First-principles data

Formula & Space group & measured & Functional & θ$_D$^el [K] \\
\hline
Lu & P63/mmc & Debye temperature 185 K (0 K, from elastic constants) & PBEsol & 200.8 \\